PBEsol run on In2AlSb3 (010) (Cm), 11.5 Å film finished: surface energy σ = 0.39 J m-2